Relaxed structures from a DFT study of Cd on Ga's site at the perfect basal screw dislocation in GaN (P63mc)

They can include metastable forms and reference structures, such as a clean host or a free molecule. Learned potentials proposed many of the starting structures, and made any amorphous part.

The defect in the perfect supercell (CdGa287N288, charge -1), relaxed in r2SCAN:
576
Lattice="16.5425 -15.5511 0 16.5425 15.5511 0 0 0 12.7345" pbc="T T T"
N 18.382 -13.362 0.001
Ga 14.711 -12.966 0
N 14.703 -11.005 0.001
N 20.244 -10.968 0.001
Ga 12.867 -10.373 0.001
Ga 18.381 -10.391 0.001
N 12.863 -8.417 0.001
N 18.381 -8.419 0.001
N 23.898 -8.416 0.001
Ga 9.189 -7.78 0.001
Ga 14.7 -7.774 0.001
Ga 20.218 -7.785 0.001
N 9.191 -5.827 0.001
N 14.702 -5.821 0
N 20.22 -5.826 0.001
N 25.735 -5.826 0.001
Ga 7.35 -5.187 0.001
Ga 12.864 -5.187 0.001
Ga 18.381 -5.192 0.001
Ga 23.897 -5.187 0.001
N 7.354 -3.236 0.001
N 12.867 -3.234 0.001
N 18.381 -3.236 0.001
N 23.894 -3.234 0.001
N 29.403 -3.237 0.001
Ga 3.704 -2.609 0.001
Ga 9.189 -2.595 0.001
Ga 14.705 -2.598 0.001
Ga 20.219 -2.599 0.001
Ga 25.733 -2.596 0.001
N 3.902 -0.72 0
N 9.204 -0.643 0
N 14.707 -0.645 0
N 20.218 -0.645 0.001
N 25.727 -0.643 0.001
N 31.24 -0.644 0.001
Cd 1.843 0.006 0.001
Ga 7.358 -0.01 0.001
Ga 12.869 -0.006 0.001
Ga 18.381 -0.007 0.001
Ga 23.892 -0.006 0.001
Ga 29.409 -0.006 0.001
N 7.358 1.949 0.001
N 12.869 1.947 0.001
N 18.381 1.945 0.001
N 23.892 1.947 0.001
N 29.406 1.95 0.001
Ga 3.686 2.621 0
Ga 9.192 2.586 0
Ga 14.706 2.585 0
Ga 20.218 2.584 0
Ga 25.731 2.586 0
N 9.195 4.541 0.001
N 14.706 4.537 0.001
N 20.218 4.536 0.001
N 25.731 4.539 0.001
Ga 7.354 5.179 0.001
Ga 12.868 5.176 0.001
Ga 18.381 5.176 0.001
Ga 23.894 5.177 0.001
N 12.866 7.127 0.001
N 18.381 7.125 0.001
N 23.895 7.128 0.001
Ga 9.193 7.771 0.001
Ga 14.704 7.764 0.001
Ga 20.217 7.77 0.001
N 14.7 9.71 0.001
N 20.22 9.718 0.001
Ga 12.868 10.363 0.001
Ga 18.381 10.374 0.001
N 18.382 12.325 0.001
Ga 14.707 12.953 0.001
N 15.619 -13.598 1.597
Ga 17.457 -12.93 1.599
N 11.944 -11.009 1.592
N 17.449 -10.968 1.612
Ga 15.616 -10.36 1.596
Ga 21.145 -10.36 1.596
N 10.107 -8.419 1.592
N 15.617 -8.405 1.593
N 21.143 -8.405 1.597
Ga 11.945 -7.78 1.592
Ga 17.462 -7.785 1.591
Ga 22.98 -7.777 1.593
N 6.438 -5.835 1.593
N 11.947 -5.826 1.592
N 17.461 -5.826 1.592
N 22.979 -5.823 1.592
Ga 10.108 -5.188 1.592
Ga 15.624 -5.19 1.593
Ga 21.139 -5.19 1.591
Ga 26.654 -5.188 1.593
N 4.608 -3.259 1.607
N 10.111 -3.235 1.592
N 15.624 -3.235 1.592
N 21.138 -3.235 1.592
N 26.649 -3.235 1.593
Ga 6.434 -2.593 1.596
Ga 11.947 -2.596 1.592
Ga 17.462 -2.599 1.592
Ga 22.976 -2.597 1.592
Ga 28.49 -2.596 1.593
N 6.481 -0.643 1.615
N 11.954 -0.643 1.593
N 17.462 -0.645 1.592
N 22.973 -0.644 1.592
N 28.48 -0.642 1.592
Ga 4.63 -0.011 1.595
Ga 10.114 -0.005 1.593
Ga 15.625 -0.007 1.592
Ga 21.136 -0.007 1.592
Ga 26.648 -0.005 1.592
Ga 32.148 -0.011 1.617
N 10.114 1.949 1.593
N 15.625 1.946 1.592
N 21.136 1.946 1.592
N 26.648 1.949 1.592
N 4.604 1.953 1.593
Ga 6.436 2.587 1.594
Ga 11.949 2.586 1.592
Ga 17.462 2.584 1.592
Ga 22.974 2.586 1.592
Ga 28.489 2.587 1.591
N 6.441 4.544 1.595
N 11.95 4.538 1.593
N 17.462 4.535 1.592
N 22.975 4.537 1.592
Ga 10.112 5.179 1.592
Ga 15.625 5.176 1.593
Ga 21.137 5.176 1.592
Ga 26.651 5.179 1.592
N 10.112 7.132 1.592
N 15.624 7.127 1.593
N 21.138 7.127 1.592
Ga 11.95 7.77 1.592
Ga 17.463 7.77 1.591
Ga 22.976 7.768 1.592
N 11.948 9.722 1.593
N 17.462 9.718 1.592
Ga 15.619 10.353 1.592
Ga 21.14 10.354 1.597
N 15.605 12.292 1.593
Ga 17.448 12.943 1.614
N 0.808 -0.72 1.777
N 18.379 -13.598 3.186
Ga 14.702 -12.965 3.184
N 14.697 -11.007 3.187
N 20.22 -11.005 3.184
Ga 12.863 -10.372 3.185
Ga 18.381 -10.36 3.19
N 12.863 -8.417 3.185
N 18.384 -8.405 3.189
N 23.899 -8.417 3.185
Ga 9.189 -7.78 3.184
Ga 14.702 -7.777 3.186
Ga 20.221 -7.775 3.186
N 9.191 -5.828 3.185
N 14.703 -5.823 3.186
N 20.22 -5.821 3.185
N 25.734 -5.827 3.184
Ga 7.352 -5.188 3.184
Ga 12.865 -5.188 3.184
Ga 18.38 -5.19 3.184
Ga 23.897 -5.188 3.185
N 7.359 -3.238 3.188
N 12.868 -3.235 3.184
N 18.381 -3.235 3.184
N 23.894 -3.234 3.185
N 29.402 -3.238 3.186
Ga 3.675 -2.598 3.181
Ga 9.193 -2.596 3.186
Ga 14.705 -2.598 3.184
Ga 20.219 -2.599 3.184
Ga 25.733 -2.596 3.184
N 3.68 -0.644 3.185
N 9.211 -0.644 3.192
N 14.708 -0.644 3.184
N 20.218 -0.645 3.184
N 25.727 -0.643 3.184
N 31.203 -0.643 3.207
Ga 1.825 -0.011 3.204
Ga 7.373 -0.002 3.195
Ga 12.87 -0.006 3.184
Ga 18.381 -0.007 3.184
Ga 23.892 -0.006 3.184
Ga 29.389 -0.003 3.193
N 12.87 1.948 3.185
N 18.381 1.945 3.184
N 23.892 1.948 3.184
N 7.362 1.953 3.188
N 29.4 1.952 3.186
Ga 3.674 2.585 3.178
Ga 9.195 2.589 3.186
Ga 14.706 2.585 3.184
Ga 20.218 2.585 3.184
Ga 25.731 2.587 3.184
N 9.197 4.542 3.185
N 14.706 4.537 3.184
N 20.218 4.537 3.184
N 25.73 4.54 3.184
Ga 7.356 5.179 3.185
Ga 12.868 5.178 3.184
Ga 18.38 5.176 3.184
Ga 23.893 5.178 3.184
N 12.867 7.129 3.184
N 18.38 7.126 3.184
N 23.894 7.129 3.185
Ga 9.193 7.771 3.185
Ga 14.706 7.768 3.186
Ga 20.219 7.764 3.186
N 14.702 9.716 3.188
N 20.222 9.71 3.188
Ga 12.868 10.363 3.185
Ga 18.384 10.354 3.188
N 18.39 12.292 3.198
Ga 14.702 12.959 3.183
N 15.621 -13.602 4.776
Ga 17.463 -12.964 4.775
N 11.942 -11.009 4.777
N 17.46 -11.005 4.779
Ga 15.623 -10.373 4.776
Ga 21.138 -10.373 4.775
N 10.107 -8.419 4.776
N 15.623 -8.416 4.776
N 21.141 -8.416 4.777
Ga 11.945 -7.78 4.776
Ga 17.461 -7.777 4.777
Ga 22.978 -7.781 4.776
N 6.434 -5.829 4.776
N 11.947 -5.827 4.776
N 17.461 -5.823 4.777
N 22.977 -5.826 4.776
Ga 10.109 -5.188 4.776
Ga 15.623 -5.188 4.777
Ga 21.139 -5.188 4.777
Ga 26.653 -5.188 4.776
N 4.599 -3.237 4.778
N 10.114 -3.236 4.777
N 15.624 -3.234 4.776
N 21.137 -3.234 4.776
N 26.648 -3.236 4.777
Ga 6.434 -2.595 4.776
Ga 11.949 -2.597 4.777
Ga 17.462 -2.598 4.776
Ga 22.975 -2.597 4.776
Ga 28.488 -2.595 4.777
N 0.916 -0.643 4.807
N 6.441 -0.642 4.778
N 11.957 -0.644 4.778
N 17.463 -0.645 4.776
N 22.971 -0.644 4.775
N 28.47 -0.643 4.783
Ga 4.597 -0.005 4.772
Ga 10.119 -0.004 4.78
Ga 15.626 -0.006 4.775
Ga 21.136 -0.006 4.775
Ga 26.641 -0.004 4.779
Ga 32.164 -0.01 4.776
N 10.116 1.95 4.778
N 15.626 1.946 4.776
N 21.136 1.946 4.776
N 26.645 1.95 4.777
N 4.598 1.951 4.775
Ga 6.434 2.587 4.776
Ga 11.951 2.587 4.777
Ga 17.463 2.585 4.776
Ga 22.974 2.586 4.776
Ga 28.486 2.588 4.777
N 6.436 4.543 4.776
N 11.951 4.54 4.777
N 17.462 4.536 4.776
N 22.974 4.538 4.776
Ga 10.113 5.18 4.777
Ga 15.625 5.176 4.776
Ga 21.137 5.176 4.776
Ga 26.649 5.179 4.776
N 10.112 7.133 4.777
N 15.624 7.126 4.777
N 21.138 7.126 4.777
Ga 11.95 7.771 4.776
Ga 17.462 7.767 4.777
Ga 22.974 7.771 4.776
N 11.947 9.723 4.777
N 17.46 9.715 4.779
Ga 15.626 10.365 4.775
Ga 21.137 10.364 4.776
N 15.623 12.315 4.775
Ga 17.466 12.959 4.776
N 18.384 -13.595 6.368
Ga 14.705 -12.967 6.368
N 14.701 -11.01 6.368
N 20.221 -11.007 6.368
Ga 12.865 -10.373 6.368
Ga 18.38 -10.373 6.368
N 12.865 -8.418 6.368
N 18.381 -8.415 6.368
N 23.898 -8.417 6.368
Ga 9.188 -7.78 6.368
Ga 14.704 -7.781 6.368
Ga 20.22 -7.781 6.368
N 9.19 -5.828 6.368
N 14.704 -5.826 6.368
N 20.219 -5.825 6.368
N 25.733 -5.827 6.368
Ga 7.351 -5.187 6.368
Ga 12.866 -5.189 6.368
Ga 18.381 -5.188 6.368
Ga 23.896 -5.189 6.368
N 7.356 -3.235 6.368
N 12.87 -3.236 6.368
N 18.381 -3.234 6.368
N 23.892 -3.236 6.368
N 29.407 -3.235 6.368
Ga 3.676 -2.595 6.368
Ga 9.192 -2.596 6.368
Ga 14.706 -2.597 6.368
Ga 20.219 -2.597 6.368
Ga 25.73 -2.597 6.368
N 3.684 -0.641 6.368
N 9.197 -0.642 6.368
N 14.71 -0.644 6.368
N 20.218 -0.644 6.368
N 25.72 -0.644 6.368
N 31.236 -0.642 6.368
Ga 1.841 -0.001 6.368
Ga 7.355 -0.004 6.368
Ga 12.874 -0.005 6.368
Ga 18.381 -0.007 6.368
Ga 23.888 -0.005 6.368
Ga 29.403 -0.006 6.368
N 12.871 1.948 6.368
N 18.381 1.946 6.368
N 23.89 1.948 6.368
N 29.404 1.95 6.368
N 7.357 1.951 6.368
Ga 3.678 2.587 6.368
Ga 9.193 2.588 6.368
Ga 14.707 2.586 6.368
Ga 20.218 2.584 6.368
Ga 25.728 2.588 6.368
N 9.194 4.542 6.368
N 14.707 4.537 6.368
N 20.218 4.535 6.368
N 25.729 4.541 6.368
Ga 7.354 5.179 6.368
Ga 12.87 5.179 6.368
Ga 18.381 5.176 6.368
Ga 23.892 5.179 6.368
N 12.869 7.131 6.368
N 18.382 7.126 6.368
N 23.893 7.131 6.368
Ga 9.193 7.771 6.368
Ga 14.707 7.772 6.368
Ga 20.219 7.77 6.368
N 14.705 9.723 6.368
N 20.22 9.72 6.368
Ga 12.869 10.364 6.368
Ga 18.381 10.363 6.368
N 18.383 12.31 6.368
Ga 14.707 12.957 6.368
N 0.917 -0.643 7.929
N 15.621 -13.602 7.959
Ga 17.463 -12.964 7.961
N 11.942 -11.009 7.958
N 17.46 -11.005 7.957
Ga 15.623 -10.373 7.96
Ga 21.138 -10.373 7.961
N 10.107 -8.419 7.959
N 15.623 -8.416 7.96
N 21.141 -8.416 7.959
Ga 11.945 -7.78 7.959
Ga 17.461 -7.777 7.958
Ga 22.978 -7.78 7.959
N 6.434 -5.829 7.959
N 11.947 -5.827 7.959
N 17.461 -5.823 7.958
N 22.977 -5.826 7.96
Ga 10.109 -5.188 7.959
Ga 15.623 -5.188 7.959
Ga 21.139 -5.188 7.959
Ga 26.653 -5.188 7.959
N 4.599 -3.237 7.957
N 10.114 -3.236 7.958
N 15.624 -3.234 7.96
N 21.137 -3.234 7.959
N 26.648 -3.236 7.959
Ga 6.434 -2.595 7.96
Ga 11.949 -2.597 7.959
Ga 17.462 -2.598 7.96
Ga 22.975 -2.597 7.96
Ga 28.488 -2.595 7.959
N 6.441 -0.642 7.957
N 11.957 -0.644 7.957
N 17.463 -0.645 7.96
N 22.971 -0.644 7.96
N 28.47 -0.643 7.953
Ga 4.597 -0.005 7.963
Ga 10.119 -0.004 7.956
Ga 15.626 -0.006 7.96
Ga 21.136 -0.006 7.96
Ga 26.641 -0.004 7.957
Ga 32.164 -0.011 7.96
N 10.116 1.95 7.958
N 15.626 1.946 7.96
N 21.136 1.946 7.96
N 26.645 1.95 7.958
N 4.598 1.951 7.961
Ga 6.434 2.587 7.96
Ga 11.951 2.587 7.959
Ga 17.463 2.585 7.96
Ga 22.974 2.586 7.96
Ga 28.486 2.588 7.958
N 6.436 4.543 7.959
N 11.951 4.54 7.959
N 17.462 4.536 7.96
N 22.974 4.538 7.96
Ga 10.113 5.18 7.959
Ga 15.625 5.176 7.959
Ga 21.137 5.176 7.959
Ga 26.649 5.179 7.959
N 10.112 7.133 7.959
N 15.624 7.126 7.958
N 21.138 7.126 7.958
Ga 11.95 7.771 7.959
Ga 17.462 7.767 7.959
Ga 22.974 7.771 7.96
N 11.947 9.723 7.959
N 17.46 9.715 7.957
Ga 15.626 10.365 7.96
Ga 21.137 10.364 7.96
N 15.623 12.315 7.96
Ga 17.466 12.959 7.96
N 18.379 -13.598 9.549
N 14.697 -11.007 9.549
Ga 18.381 -10.36 9.545
N 18.384 -8.405 9.547
Ga 14.702 -7.777 9.55
Ga 20.221 -7.775 9.549
N 14.703 -5.823 9.55
N 7.359 -3.238 9.548
N 29.402 -3.238 9.549
Ga 9.193 -2.596 9.55
N 9.211 -0.644 9.544
N 31.203 -0.643 9.529
Ga 1.826 -0.011 9.532
Ga 7.373 -0.002 9.541
Ga 29.389 -0.003 9.543
N 7.362 1.953 9.547
N 29.4 1.952 9.549
Ga 9.195 2.589 9.55
N 14.703 9.716 9.548
N 20.222 9.71 9.548
Ga 18.384 10.354 9.548
N 18.39 12.292 9.538
Ga 14.702 -12.965 9.552
N 20.22 -11.005 9.552
Ga 12.863 -10.372 9.55
N 12.863 -8.417 9.551
N 23.899 -8.417 9.55
Ga 9.189 -7.78 9.551
N 9.191 -5.828 9.551
N 20.22 -5.821 9.55
N 25.734 -5.827 9.551
Ga 7.352 -5.188 9.551
Ga 12.865 -5.188 9.551
Ga 18.38 -5.19 9.552
Ga 23.897 -5.188 9.551
N 12.868 -3.235 9.551
N 18.381 -3.235 9.552
N 23.893 -3.234 9.551
Ga 3.675 -2.598 9.554
Ga 14.705 -2.598 9.552
Ga 20.219 -2.599 9.552
Ga 25.733 -2.596 9.551
N 3.68 -0.644 9.551
N 14.708 -0.644 9.551
N 20.218 -0.645 9.552
N 25.727 -0.643 9.552
Ga 12.87 -0.006 9.551
Ga 18.381 -0.007 9.552
Ga 23.892 -0.006 9.552
N 12.87 1.948 9.551
N 18.381 1.945 9.552
N 23.892 1.948 9.551
Ga 3.674 2.585 9.558
Ga 14.706 2.585 9.551
Ga 20.218 2.585 9.552
Ga 25.731 2.587 9.552
N 9.197 4.542 9.55
N 14.706 4.537 9.551
N 20.218 4.537 9.552
N 25.73 4.54 9.552
Ga 7.356 5.179 9.55
Ga 12.868 5.178 9.552
Ga 18.38 5.176 9.552
Ga 23.893 5.178 9.551
N 12.867 7.129 9.551
N 18.38 7.126 9.551
N 23.894 7.129 9.55
Ga 9.193 7.771 9.551
Ga 14.706 7.768 9.55
Ga 20.219 7.764 9.55
Ga 12.868 10.363 9.551
Ga 14.702 12.959 9.553
N 0.808 -0.72 10.959
N 15.619 -13.598 11.139
Ga 17.457 -12.93 11.137
N 11.944 -11.009 11.143
N 17.449 -10.968 11.123
Ga 15.616 -10.361 11.14
Ga 21.145 -10.36 11.139
N 10.107 -8.419 11.143
N 15.617 -8.406 11.143
N 21.143 -8.405 11.138
Ga 11.945 -7.78 11.143
Ga 17.462 -7.785 11.145
Ga 22.98 -7.777 11.143
N 6.438 -5.835 11.143
N 11.947 -5.826 11.143
N 17.461 -5.826 11.143
N 22.979 -5.823 11.143
Ga 10.108 -5.188 11.143
Ga 15.624 -5.19 11.143
Ga 21.139 -5.19 11.144
Ga 26.654 -5.188 11.143
N 4.608 -3.259 11.129
N 10.111 -3.235 11.143
N 15.624 -3.235 11.143
N 21.138 -3.235 11.143
N 26.649 -3.235 11.143
Ga 6.434 -2.593 11.14
Ga 11.947 -2.596 11.143
Ga 17.462 -2.599 11.143
Ga 22.976 -2.597 11.143
Ga 28.49 -2.596 11.143
N 6.481 -0.643 11.121
N 11.954 -0.643 11.143
N 17.462 -0.645 11.143
N 22.973 -0.644 11.143
N 28.48 -0.642 11.143
Ga 4.63 -0.011 11.141
Ga 10.114 -0.005 11.142
Ga 15.625 -0.007 11.143
Ga 21.136 -0.007 11.143
Ga 26.648 -0.005 11.144
Ga 32.148 -0.011 11.119
N 10.114 1.949 11.143
N 15.625 1.946 11.143
N 21.136 1.946 11.143
N 26.648 1.949 11.143
N 4.604 1.953 11.143
Ga 6.436 2.587 11.142
Ga 11.949 2.586 11.143
Ga 17.462 2.584 11.143
Ga 22.974 2.586 11.143
Ga 28.489 2.587 11.144
N 6.441 4.544 11.141
N 11.95 4.538 11.143
N 17.462 4.535 11.143
N 22.975 4.537 11.143
Ga 10.112 5.179 11.143
Ga 15.625 5.176 11.143
Ga 21.137 5.176 11.144
Ga 26.651 5.179 11.143
N 10.112 7.132 11.143
N 15.624 7.127 11.142
N 21.138 7.127 11.144
Ga 11.95 7.77 11.143
Ga 17.463 7.77 11.144
Ga 22.976 7.768 11.143
N 11.948 9.722 11.143
N 17.462 9.718 11.143
Ga 15.619 10.354 11.144
Ga 21.14 10.354 11.138
N 15.605 12.292 11.142
Ga 17.448 12.943 11.121
